{"compound": "the gas-phase abstraction SiH3CH3 + OH → SiH3CH2 + H2O", "method": "PW6B95-D3(BJ)//ωB97X-D3(BJ)", "remark": "the same calculation in ωB97M-V missed its lab check on activation energies", "activation enthalpy at 298 K (from separated reactants, doublet path) [kJ/mol]": -4.8}
{"compound": "gas-phase silylation reaction MoI4 + SiH4 → Mo(SiH3)I3 + HI", "method": "ωB97M-V//ωB97X-D3(BJ)", "remark": "not checked against measurements", "activation enthalpy at 298 K (from separated reactants, triplet path) [kJ/mol]": 123.3}